We ran B2GP-PLYP-D3(BJ)//ωB97X-D3(BJ) on gaseous MgF(NH2) (name: amidofluoromagnesium) (remark: not checked against measurements) and found that its vertical ionization energy is 9.22 eV, its IP_ad is 8.95 eV, its electron affinity at the fixed neutral geometry is 0.10 eV, its EA (adiabatic) is 0.42 eV and its E(neutral) − E(anion) at the anion's equilibrium geometry is 1.02 eV. We ran ωB97M-V//ωB97X-D3(BJ) on gaseous Hdmamp (name: 1-dimethylamino-2-methyl-2-propanol) and found that its vertical ionization energy is 8.52 eV and its IP_ad is 7.44 eV. We ran ωB97M-V//ωB97X-D3(BJ) on gaseous GeH3(NHMe) (name: (methylamino)germane) (remark: not checked against measurements) and found that its vertical ionization energy is 8.93 eV and its IP_ad is 8.24 eV. When gaseous NiCl2(NHMe2) (name: dichloro(dimethylamine)nickel) is calculated with r²SCAN-D4//ωB97X-D3(BJ) (remark: not checked against measurements), the vertical ionization energy is 9.00 eV, the electron affinity at the fixed neutral geometry is 1.66 eV, the EA (adiabatic) is 1.70 eV and the E(neutral) − E(anion) at the anion's equilibrium geometry is 1.89 eV.